Relaxed structures from a DFT study of the reaction O-ZnEt* + H2O → O-Zn(OH)* + C2H6 (co-reactant's ligand exchange; following O-H* + ZnEt2 → O-ZnEt* + C2H6; the grafted Zn is bonded to one O and two OH of the surface) on hydroxylated α-Al2O3(0001), with 15.3 bridging OH per nm²

They can include metastable forms, forms that only their symmetry keeps from distorting, and reference structures, such as a clean host or a free molecule. Many lattices were held, and may come from another functional. Learned potentials proposed many of the starting structures, and made any amorphous part.

A slab (49 Al, 21 H, 85 O and 1 Zn atoms), relaxed in r2SCAN+rVV10 with the first 35 atoms held:
156
Lattice="12.5758 0 0 -6.2879 10.891 0 0 0 25" pbc="T T F"
Al 0.001 0 6
Al 8.085 1.556 6
Al 3.594 3.112 6
Al -0.897 4.668 6
Al 7.187 6.224 6
Al 2.696 7.78 6
Al -1.796 9.335 6
O 11.002 0.59 6.137
O 1.299 1.069 6.137
O 3.871 1.453 6.137
O 6.511 2.146 6.137
O 9.383 2.625 6.137
O -0.621 3.009 6.137
O 2.019 3.702 6.137
O 4.892 4.181 6.137
O 7.464 4.565 6.137
O -2.472 5.258 6.137
O 0.401 5.737 6.137
O 2.972 6.121 6.137
O 5.612 6.814 6.137
O -4.091 7.293 6.137
O -1.519 7.677 6.137
O 1.121 8.369 6.137
O 3.994 8.848 6.137
O 6.565 9.233 6.137
O -3.37 9.925 6.137
O -0.498 10.404 6.137
O 2.074 10.789 6.137
Al 5.391 1.038 7.002
Al 0.899 2.594 7.002
Al 8.984 4.149 7.002
Al 4.492 5.705 7.002
Al 0.001 7.261 7.002
Al -4.491 8.817 7.002
Al 3.594 10.373 7.002
Al 2.695 0.517 7.279
Al 10.779 2.074 7.279
Al 6.29 3.63 7.278
Al 1.796 5.19 7.277
Al -2.693 6.743 7.278
Al 5.39 8.298 7.279
Al 0.9 9.854 7.279
O 4.272 0.071 8.282
O 6.785 0.56 8.277
O 9.6 0.932 8.278
O -0.215 1.621 8.281
O 2.294 2.115 8.282
O 5.105 2.488 8.28
O 7.871 3.176 8.279
O 10.384 3.667 8.279
O 0.614 4.04 8.278
O 3.378 4.732 8.274
O 5.892 5.224 8.275
O 8.704 5.597 8.277
O -1.117 6.292 8.273
O 1.398 6.785 8.274
O 4.213 7.156 8.273
O 6.974 7.843 8.279
O -3.094 8.34 8.276
O -0.287 8.715 8.273
O 2.481 9.404 8.277
O 4.991 9.892 8.275
O -4.776 10.268 8.279
Al 3.593 3.115 9.14
Al -0.899 4.671 9.147
Al 6.285 10.886 9.147
Al 8.087 1.552 9.152
Al 7.194 6.218 9.15
Al 2.7 7.784 9.162
Al -1.797 9.335 9.152
Al 5.386 1.04 9.609
Al 0.895 2.591 9.602
Al 8.987 4.145 9.611
Al 4.501 5.71 9.595
Al -0.003 7.273 9.603
Al -4.494 8.809 9.608
Al 3.586 10.365 9.612
O 0.202 5.622 10.433
O 2.986 6.35 10.431
O 1.304 8.268 10.448
O 8.357 0.124 10.458
O 11.184 0.469 10.465
O 1.102 0.962 10.472
O 3.853 1.685 10.469
O 6.692 2.036 10.464
O 9.202 2.517 10.468
O -0.61 3.216 10.479
O 2.198 3.607 10.471
O 4.706 4.076 10.459
O 7.467 4.784 10.459
O -2.278 5.133 10.466
O 5.807 6.692 10.457
O 8.309 7.181 10.464
O -1.522 7.906 10.456
O 3.801 8.738 10.467
O 6.557 9.444 10.457
O -3.191 9.813 10.463
O -0.694 10.305 10.463
Al 1.794 5.259 11.321
Al 2.681 0.514 11.373
Al 10.783 2.061 11.397
Al 6.296 3.627 11.388
Al -2.67 6.735 11.386
Al 5.376 8.269 11.385
Al 0.898 9.854 11.384
Al 8.063 1.574 11.721
Al 3.587 3.143 11.695
Al -0.892 4.668 11.721
Al 7.182 6.236 11.716
Al -1.823 9.367 11.724
Al 6.243 10.857 11.711
Al 2.638 7.779 11.765
O 4.035 0.014 12.614
O 6.93 0.451 12.598
H 4.793 0.626 12.649
O 9.603 1.098 12.565
O 2.373 2.075 12.607
O 5.1 2.654 12.565
O 7.661 3.096 12.622
O -2 3.538 12.618
H 8.408 3.72 12.649
O 0.678 4.288 12.633
O 3.208 4.669 12.619
O 6.044 5.108 12.595
H 3.964 5.289 12.618
O 8.726 5.76 12.562
O -1.28 6.201 12.603
O 1.536 6.642 12.561
H -0.497 6.787 12.613
O 4.216 7.296 12.552
O 6.767 7.751 12.619
O -2.929 8.216 12.613
H 7.522 8.364 12.637
O -0.283 8.9 12.557
O 2.261 9.327 12.627
O 5.123 9.737 12.599
H 3.024 9.931 12.645
O -4.77 10.446 12.551
O -0.456 1.456 12.664
H 1.08 3.406 12.678
H 0.391 1.906 12.755
H 7.303 0.166 13.436
H 6.403 4.836 13.445
H -2.515 7.929 13.433
H 5.488 9.466 13.446
H 9.771 1.341 13.476
H 2.714 1.825 13.473
H 5.256 2.906 13.477
H -1.618 3.29 13.465
H 8.888 6.01 13.472
H 4.387 7.499 13.473
H -0.081 9.095 13.471
H -4.563 10.583 13.475
Zn 1.786 5.556 14.036
O 2.028 4.877 15.68
H 1.737 5.454 16.39

A slab (49 Al, 21 H, 85 O and 1 Zn atoms), relaxed in r2SCAN+rVV10 with the first 35 atoms held:
156
Lattice="12.5758 0 0 -6.2879 10.891 0 0 0 25" pbc="T T F"
Al 0.001 0 6
Al 8.085 1.556 6
Al 3.594 3.112 6
Al -0.897 4.668 6
Al 7.187 6.224 6
Al 2.696 7.78 6
Al -1.796 9.335 6
O 11.002 0.59 6.137
O 1.299 1.069 6.137
O 3.871 1.453 6.137
O 6.511 2.146 6.137
O 9.383 2.625 6.137
O -0.621 3.009 6.137
O 2.019 3.702 6.137
O 4.892 4.181 6.137
O 7.464 4.565 6.137
O -2.472 5.258 6.137
O 0.401 5.737 6.137
O 2.972 6.121 6.137
O 5.612 6.814 6.137
O -4.091 7.293 6.137
O -1.519 7.677 6.137
O 1.121 8.369 6.137
O 3.994 8.848 6.137
O 6.565 9.233 6.137
O -3.37 9.925 6.137
O -0.498 10.404 6.137
O 2.074 10.788 6.137
Al 5.39 1.038 7.002
Al 0.899 2.594 7.002
Al 8.984 4.149 7.002
Al 4.492 5.705 7.002
Al 0.001 7.261 7.002
Al -4.49 8.817 7.002
Al 3.594 10.373 7.002
Al 2.695 0.517 7.279
Al 10.779 2.073 7.28
Al 6.291 3.63 7.277
Al 1.797 5.19 7.278
Al -2.693 6.743 7.278
Al 5.39 8.297 7.279
Al 0.899 9.854 7.279
O 4.272 0.071 8.283
O 6.785 0.56 8.277
O 9.6 0.932 8.278
O -0.215 1.621 8.281
O 2.294 2.115 8.282
O 5.105 2.487 8.28
O 7.871 3.176 8.279
O 10.385 3.667 8.279
O 0.615 4.04 8.278
O 3.378 4.732 8.275
O 5.892 5.224 8.275
O 8.704 5.596 8.277
O -1.117 6.292 8.274
O 1.399 6.784 8.275
O 4.213 7.156 8.273
O 6.974 7.843 8.279
O -3.094 8.34 8.276
O -0.286 8.715 8.274
O 2.481 9.403 8.277
O 4.991 9.892 8.276
O -4.776 10.268 8.279
Al 3.594 3.115 9.141
Al -0.899 4.671 9.148
Al 7.195 6.219 9.15
Al 6.285 10.886 9.148
Al 8.087 1.552 9.152
Al 2.7 7.784 9.162
Al -1.797 9.335 9.152
Al 5.386 1.039 9.609
Al 0.894 2.591 9.603
Al 8.987 4.144 9.611
Al 4.501 5.709 9.595
Al -0.003 7.272 9.604
Al -4.494 8.809 9.608
Al 3.586 10.364 9.612
O 0.202 5.622 10.434
O 2.986 6.349 10.432
O 1.305 8.267 10.449
O 8.357 0.124 10.458
O 11.184 0.469 10.466
O 1.102 0.962 10.472
O 3.854 1.685 10.468
O 6.692 2.036 10.464
O 9.201 2.516 10.468
O -0.61 3.216 10.481
O 2.199 3.607 10.472
O 4.707 4.076 10.459
O 7.467 4.784 10.46
O -2.278 5.132 10.466
O 5.807 6.692 10.458
O 8.309 7.181 10.464
O -1.522 7.905 10.456
O 3.801 8.737 10.468
O 6.557 9.444 10.458
O -3.191 9.812 10.464
O -0.694 10.304 10.464
Al 1.794 5.259 11.322
Al 2.682 0.514 11.373
Al 10.783 2.061 11.397
Al 6.297 3.627 11.388
Al -2.671 6.734 11.386
Al 5.376 8.269 11.385
Al 0.898 9.852 11.384
Al 8.063 1.573 11.721
Al 3.587 3.143 11.695
Al -0.892 4.667 11.722
Al 7.182 6.236 11.716
Al -1.823 9.366 11.725
Al 6.244 10.857 11.712
Al 2.638 7.779 11.766
O 4.036 0.013 12.615
O 6.928 0.45 12.597
H 4.796 0.623 12.649
O 9.601 1.097 12.565
O 2.376 2.073 12.607
O 5.101 2.654 12.566
O 7.661 3.095 12.623
O -2.002 3.538 12.618
H 8.409 3.718 12.65
O 0.678 4.286 12.635
O 3.21 4.668 12.622
O 6.044 5.108 12.596
H 3.966 5.289 12.619
O 8.726 5.759 12.562
O -1.28 6.201 12.603
O 1.537 6.641 12.563
H -0.498 6.788 12.609
O 4.216 7.296 12.552
O 6.767 7.751 12.62
O -2.929 8.216 12.614
H 7.522 8.364 12.638
O -0.282 8.898 12.556
O 2.261 9.326 12.628
O 5.124 9.737 12.6
H 3.023 9.932 12.645
O -4.769 10.445 12.551
O -0.458 1.454 12.666
H 1.08 3.404 12.676
H 0.385 1.908 12.766
H 7.3 0.164 13.436
H 6.403 4.838 13.445
H -2.514 7.925 13.432
H 5.487 9.466 13.446
H 9.77 1.339 13.476
H 2.723 1.816 13.468
H 5.258 2.907 13.476
H -1.628 3.29 13.468
H 8.886 6.012 13.472
H 4.386 7.502 13.473
H -0.074 9.078 13.473
H -4.563 10.582 13.476
Zn 1.789 5.558 14.038
O 2.036 4.894 15.688
H 1.665 5.434 16.39

A slab (49 Al, 21 H, 85 O and 1 Zn atoms), relaxed in r2SCAN+rVV10 with the first 35 atoms held:
156
Lattice="12.5758 0 0 -6.2879 10.891 0 0 0 25" pbc="T T F"
Al 0.001 0 6
Al 8.085 1.556 6
Al 3.594 3.112 6
Al -0.897 4.668 6
Al 7.187 6.224 6
Al 2.696 7.78 6
Al -1.796 9.335 6
O 11.002 0.59 6.137
O 1.299 1.069 6.137
O 3.871 1.453 6.137
O 6.511 2.146 6.137
O 9.383 2.625 6.137
O -0.621 3.009 6.137
O 2.019 3.702 6.137
O 4.892 4.181 6.137
O 7.464 4.565 6.137
O -2.472 5.258 6.137
O 0.401 5.737 6.137
O 2.972 6.121 6.137
O 5.612 6.814 6.137
O -4.091 7.293 6.137
O -1.519 7.677 6.137
O 1.121 8.369 6.137
O 3.994 8.848 6.137
O 6.565 9.233 6.137
O -3.37 9.925 6.137
O -0.498 10.404 6.137
O 2.074 10.789 6.137
Al 5.391 1.038 7.002
Al 0.899 2.594 7.002
Al 8.984 4.149 7.002
Al 4.492 5.705 7.002
Al 0.001 7.261 7.002
Al -4.491 8.817 7.002
Al 3.594 10.373 7.002
Al 2.696 0.517 7.279
Al 10.779 2.073 7.279
Al 6.291 3.63 7.278
Al 1.796 5.189 7.276
Al -2.694 6.744 7.278
Al 5.39 8.298 7.279
Al 0.898 9.855 7.28
O 4.272 0.072 8.282
O 6.785 0.562 8.276
O 9.601 0.932 8.277
O -0.213 1.619 8.281
O 2.294 2.117 8.282
O 5.104 2.49 8.279
O 7.872 3.176 8.28
O 10.384 3.666 8.277
O 0.613 4.04 8.278
O 3.376 4.735 8.278
O 5.89 5.224 8.276
O 8.704 5.596 8.277
O -1.117 6.291 8.271
O 1.398 6.784 8.276
O 4.21 7.155 8.274
O 6.975 7.841 8.279
O -3.092 8.338 8.276
O -0.288 8.714 8.274
O 2.481 9.405 8.275
O 4.992 9.891 8.274
O -4.773 10.266 8.279
Al 3.595 3.115 9.142
Al -0.902 4.671 9.141
Al 7.194 6.218 9.15
Al 6.288 10.882 9.147
Al 8.087 1.552 9.156
Al 2.697 7.789 9.157
Al -1.797 9.338 9.159
Al 5.387 1.042 9.612
Al 0.896 2.585 9.602
Al 8.982 4.14 9.61
Al 4.497 5.712 9.596
Al -0.004 7.276 9.599
Al -4.486 8.806 9.61
Al 3.587 10.367 9.61
O 0.193 5.622 10.434
O 2.977 6.356 10.44
O 1.302 8.275 10.449
O 8.359 0.131 10.452
O 11.191 0.463 10.464
O 1.11 0.957 10.473
O 3.853 1.692 10.468
O 6.692 2.043 10.463
O 9.203 2.515 10.47
O -0.611 3.206 10.479
O 2.192 3.611 10.473
O 4.699 4.082 10.463
O 7.465 4.785 10.459
O -2.281 5.124 10.464
O 5.804 6.693 10.458
O 8.312 7.178 10.466
O -1.516 7.891 10.461
O 3.807 8.736 10.459
O 6.563 9.44 10.457
O -3.182 9.801 10.465
O -0.694 10.304 10.458
Al 1.778 5.264 11.31
Al 2.698 0.503 11.371
Al 10.782 2.043 11.398
Al 6.293 3.629 11.391
Al -2.667 6.727 11.39
Al 5.38 8.268 11.383
Al 0.9 9.882 11.393
Al 8.066 1.581 11.732
Al 3.577 3.152 11.699
Al -0.911 4.63 11.709
Al 7.184 6.235 11.715
Al 2.647 7.798 11.748
Al -1.788 9.346 11.739
Al 6.257 10.853 11.711
O 4.047 0.006 12.602
O 6.912 0.478 12.571
H 4.816 0.602 12.649
O 9.605 1.085 12.559
O 2.376 2.078 12.613
O 5.089 2.676 12.57
O 7.659 3.106 12.624
O -2.011 3.513 12.615
O 0.674 4.298 12.631
O 3.184 4.701 12.612
O 6.039 5.116 12.593
H 3.949 5.313 12.611
O 8.728 5.757 12.564
O -1.289 6.151 12.616
H -0.433 6.615 12.604
O 1.478 6.696 12.567
O 4.204 7.295 12.557
O 6.769 7.749 12.619
O -2.9 8.2 12.62
H 7.519 8.368 12.637
O -0.247 9.002 12.622
O 2.282 9.341 12.603
O 5.133 9.734 12.597
H 3.038 9.952 12.63
O -4.757 10.44 12.551
O -0.449 1.45 12.663
H 1.083 3.419 12.687
H 8.402 3.734 12.652
H 0.396 1.903 12.758
H 0.184 8.168 12.851
H 7.136 0.11 13.43
H 6.386 4.848 13.448
H 5.495 9.466 13.446
H 9.772 1.296 13.478
H 2.728 1.817 13.471
H 5.258 2.902 13.485
H -1.647 3.272 13.471
H 8.883 6.02 13.473
H 4.365 7.528 13.472
H -2.489 7.944 13.452
H -4.541 10.568 13.474
Zn 1.785 5.568 14.028
O 2.054 4.942 15.688
H 1.7 5.508 16.377
